Simulation summary

When an F atom (in F3Si; bonded to Si; one of 2 alike) of reacted SiF4 (split into F3Si (on O and Ti) and F (on Ti)) on bare anatase TiO2(101) (coverage 0.86 per nm²) is calculated with r2SCAN+rVV10 (remark: other products may be lower), the r(F-Si) is 1.56 angstrom and the height h above the top non-H atom of the adsorbate-free slab is 2.4 angstrom.

When an F atom (bonded to Si of the surface; one of 3 alike) of reacted NF3 (split into N (on Si) and 3 × F (on Si)) on dimerized Si(100) (2×1) with a monolayer of F, one on each dimer atom (coverage 0.85 × 10¹⁴ cm⁻²) is calculated with r2SCAN+rVV10 (remark: other products may be lower), the F(adsorbate)-Si(surface) bond distance is 1.56 angstrom and the height h above the top non-H atom of the adsorbate-free slab is 0.8 angstrom.